Calculated properties

Ge3As2P in C2/m
functional: r²SCAN+rVV10
hole DOS mass m_dh: 1.3 m_e
effective density of states in the valence band at 300 K: 3.8e+19 cm^-3
E(VB) − E(VB−1): 0.26 eV

ScNbCr₄ in F4̄3m
functional: DFT (r2SCAN)
remark: metallic, and in good metals electrons carry most of the heat
B/G: 0.93
longitudinal wave speed c_L: 4.64 km/s
shear-wave speed c_s: 3.08 km/s
mean acoustic wave velocity: 3.37 km/s
Debye temperature (Θ_D): 407 K
lower limit of lattice thermal conductivity: 0.99 W/(m K)